| Crystal | Symmetry | Case | Theory | Remark | Ordinary weak-field Hall coefficient at 295 K (negative if electron-like) (field along a) [×10⁻¹⁰ m³/C] | Ordinary weak-field Hall coefficient at 295 K (negative if electron-like) (field along c) [×10⁻¹⁰ m³/C] | Ordinary weak-field Hall coefficient at 295 K (negative if electron-like) (averaged over directions) [×10⁻¹⁰ m³/C] |
|---|---|---|---|---|---|---|---|
| hexagonal LiZnGe | P-6m2, hexagonal | r2SCAN structure | r2SCAN + Boltzmann transport with a constant mean free path | this method missed its lab check; so anisotropic that a polycrystal's value can lie far from the mean | 10.6 | 4.95 | 8.70 |
| CaGaGe | P63/mmc | r2SCAN structure | PBEsol + Boltzmann transport with a constant mean free path | the same calculation in r2SCAN missed its lab check; the mean Hall coefficient's sign depends on the scattering that is assumed; so anisotropic that a polycrystal's value can lie far from the mean | -11.8 | -3.09 | -8.89 |